{"formula": "B1 beryllium oxide", "xc": "DFT (PBEsol)", "theoretical density [g/cc]": 3.494, "nearest-neighbor distance averaged over all atoms [angstrom]": 1.811, "a [angstrom]": 3.623, "minimum nearest-neighbour distance for Be [angstrom]": 1.811, "measured": "BeO (P63mc): density = 3000 kg/m³ (300 K)"}
{"formula": "In₃AuNi₂Sr", "sg": "Pmmn", "xc": "DFT (PBE)", "formation energy [eV atom⁻¹]": -0.3}
{"formula": "BiSb₃Se₂Te₄", "case": "ultrathin sheet, +1% uniaxial strain along a shortest lattice vector, other dimensions held", "xc": "HSE06@PBE", "calculated smallest valence-to-conduction band gap at the same k-point [eV]": 1.292}
{"formula": "BiSb₃SeTe₅", "sg": "R3m", "xc": "PBE+D3", "remark": "doubtful: it includes the strain energy of another functional's geometry", "formation energy [eV atom⁻¹]": -0.2}
{"formula": "cesium strontium chloride (CsSrCl₃)", "sg": "Cm", "case": "-1.5% uniaxial strain along [100]", "xc": "DFT (PBEsol)", "CBM effective mass [m_e]": 0.41}
{"formula": "TiTaCN", "sg": "R3m", "xc": "DFT (PBEsol)", "formation energy [eV atom⁻¹]": -1.3}
{"formula": "ordered KCl₀.₅Br₀.₅", "sg": "R3̄m", "case": "-1% biaxial strain in the (0001) plane", "xc": "MACE-MPA-0+D3(BJ) (machine-learned potential)", "E(ε) − E(0) [meV per atom]": 0.510, "half-trace of the in-plane stress tensor (compression negative) [GPa]": -0.250}
{"formula": "Sn₂NBr", "case": "ultrathin sheet, +1.6% uniaxial strain in its plane, at right angles to a shortest lattice vector", "xc": "PW91", "calculated smallest valence-to-conduction band gap at the same k-point [eV]": 0.811}